At the HSE06 (partly with r²SCAN force constants) + T-matrix and Boltzmann transport level, chlorine at an interstitial site in 3C-silicon carbide (charge +1, no free-carrier scattering, 1e20 defects/cm³) (remark: the same calculation in r2SCAN missed its lab check on dopants that give free carriers; the defect's scattering is probably a little low; from a small supercell, whose images affect the defect strongly) shows an average defect scattering rate of 2 THz phonons from the force-constant difference alone of 0.078 ns⁻¹, an average defect scattering rate of 3 THz phonons from the force-constant difference alone of 0.47 ns⁻¹, an average defect scattering rate of 4 THz phonons from the force-constant difference alone of 2.0 ns⁻¹, an average defect scattering rate of 6 THz phonons from the force-constant difference alone of 20 ns⁻¹, an average defect scattering rate of 8 THz phonons from the force-constant difference alone of 110 ns⁻¹ and an average defect scattering rate of 12 THz phonons from the force-constant difference alone of 84 ns⁻¹.

According to PBEsol (partly with r²SCAN force constants) + T-matrix and Boltzmann transport, an aluminum-on-gallium substitution in alpha-gallium oxide [R-3c, #167] (neutral, 1e20 defects/cm³) (remark: the same calculation in r2SCAN missed its lab check) has an average defect scattering rate of 1.5 THz phonons from the force-constant difference alone of 0.031 ns⁻¹, an average defect scattering rate of 2 THz phonons from the force-constant difference alone of 0.14 ns⁻¹, an average defect scattering rate of 3 THz phonons from the force-constant difference alone of 1.4 ns⁻¹, an average defect scattering rate of 4 THz phonons from the force-constant difference alone of 6.9 ns⁻¹, an average defect scattering rate of 6 THz phonons from the force-constant difference alone of 5.5 ns⁻¹ and an average defect scattering rate of 8 THz phonons from the force-constant difference alone of 8.7 ns⁻¹.